Simulation summary

[r2SCAN+rVV10] uncharged 180° domain wall in the SnS-prototype PbGeS₂ monolayer with germanium and sulfur above and lead and sulfur below, initialized with the wall between two rows, supercell of 6 cells with two walls (remark: not checked against measurements; the wall may be at a saddle, and functionals differ widely): wall line energy γDW (negative values indicate a preference for stripes) = 70.61 meV/Å, max. polar off-centering between DWs divided by the monodomain value = 1.03
[r2SCAN+rVV10] an uncharged 180° domain wall in an SnS-type monolayer of GeSe, at +4% strain along the armchair axis with the other axis held, started between two rows, two walls per 6 cells (remark: not checked against measurements; the wall may be at a saddle, and functionals differ widely): wall line energy γDW (negative values indicate a preference for stripes) = 164.33 meV/Å, max. polar off-centering between DWs divided by the monodomain value = 1.02
[DFT (LDA)] uncharged 180° domain wall in NbOI₂-type TiOI₂ monolayer, started between two chains, two walls per 4 cells (remark: not checked against measurements; the gap closes, so it's sensitive to the k-mesh; the wall may be at a saddle, and functionals differ widely): wall line energy γDW (negative values indicate a preference for stripes) = 0.11 meV/Å
[DFT (PBEsol)] uncharged 180° domain wall in an SnS-type monolayer of Sn2STe (Sn and S above, Sn and Te below), started on a row with a lower metal, two walls per 10 cells (remark: not checked against measurements; the wall may be at a saddle, and functionals differ widely): wall line energy γDW (negative values indicate a preference for stripes) = 27.87 meV/Å, wall width (steepest-slope definition, between rows) = 4.9 Å, max. polar off-centering between DWs divided by the monodomain value = 0.99